Calculated properties

SnZnCu₂Se₃Te in Cm, As incorporated on the Te sublattice, on 1 of 4 sublattice sites / DFT-PBEsol / density of states within about 0.4 eV of the Fermi level 0.259 states/eV per atom
SrCuGa6 in P4/mmm, neutral Ga vacancy (next to 2 Cu and 3 Ga), 32-atom cell / r²SCAN+rVV10 / density of states within about 0.4 eV of the Fermi level 0.265 states/eV per atom
RuHfGe in Cc, Sn incorporated on the Ge sublattice (next to 3 Hf and 6 Ru), on 1 of 12 sublattice sites / BEEF-vdW / density of states within about 0.4 eV of the Fermi level 0.393 states/eV per atom
Sc3As2 in Pnma, Sn substituting for As (7-fold site), 1 in 16 / DFT-PBEsol / density of states within about 0.4 eV of the Fermi level 0.822 states/eV per atom
Ga₃InBa₂Ge₄ in P4̄m2, Zn incorporated on the In sublattice, on 1 of 4 sublattice sites / DFT-PBEsol / density of states within about 0.4 eV of the Fermi level 0.335 states/eV per atom
RhSi₂ in Cmce, neutral Si interstitial, supercell of 48 atoms / DFT (r2SCAN) / density of states within about 0.4 eV of the Fermi level 0.250 states/eV per atom
TaSnTiSe₆ in P3m1, I incorporated on the Se sublattice (site 6 of 6), on 1 of 24 sublattice sites / DFT (r2SCAN) / density of states within about 0.4 eV of the Fermi level 0.303 states/eV per atom
Al₅PtTi in P4/mmm, neutral vacant Al site (11-fold site), supercell of 28 atoms / DFT (r2SCAN) / density of states within about 0.4 eV of the Fermi level 0.415 states/eV per atom
YZn2Al2 in I4/mmm, neutral Ne interstitial, 25-atom cell / DFT-PBEsol / density of states within about 0.4 eV of the Fermi level 0.275 states/eV per atom
YCaSe₂ in R3̄m / hybrid DFT (HSE06) / density of states within about 0.4 eV of the Fermi level 0.319 states/eV per atom
GaFeV₂ in Ama2, neutral vanadium-on-Ga antisite, supercell of 32 atoms / OFR2 / density of states within about 0.4 eV of the Fermi level 0.790 states/eV per atom
MoTaSSe₃ in P3m1, Sb incorporated on the S sublattice (next to 3 Mo), on 1 of 6 sublattice sites / rVV10 / density of states within about 0.4 eV of the Fermi level 0.519 states/eV per atom
Ni₃BaP₂ in C2/m / r²SCAN+rVV10 / density of states within about 0.4 eV of the Fermi level 0.637 states/eV per atom
YSc3Cu4 in P4/mmm, Hf substituting for Sc (site 1 of 3), 1 in 12 / hybrid DFT (HSE06) / density of states within about 0.4 eV of the Fermi level 0.562 states/eV per atom
ZnIrMg in C2/m / DFT (LDA) / density of states within about 0.4 eV of the Fermi level 0.537 states/eV per atom
Al₈Sc₃La in Cm, neutral vacant Sc site (next to 12 Al and 4 Sc), supercell of 36 atoms / DFT (r2SCAN) / density of states within about 0.4 eV of the Fermi level 0.526 states/eV per atom